DFT results

* Ag2HgSiSe4 (No. 31): MACE-MPA-0 (machine-learned potential) enthalpy of formation -0.29 eV per atom
* KAlTe2 (No. 15): mBEEF enthalpy of formation -0.96 eV per atom
* HfWGeSi3 (No. 99): r2SCAN+SOC enthalpy of formation -0.20 eV per atom
* Nb8Pd (No. 139): DFT (PBEsol) enthalpy of formation -0.09 eV per atom